Simulation summary

InGaZnO4 with an amorphous structure, O atom (neighbours Ga at 1.83 Å (which has 4 O), In at 2.18 Å (6 O), In at 2.21 Å (6 O); 3.71 Å from the defect) at an O vacancy holding one H (charge -1; as H on metal; the missing O was bonded to 1 In and 2 Ga; nearest metals Ga at 1.5 Å, Zn at 1.6 Å, Zn at 2.3 Å, Ga at 2.5 Å and Ga at 3.0 Å) by HSE06 on r²SCAN geometries (remark: such values missed their lab check; a learned potential made the glass; metals trap two of the electrons, and in HSE06 such forms are almost never as stable as charge +1) → quadrupole coupling C_Q of ¹⁷O 5.05 MHz, field-gradient asymmetry η 0.42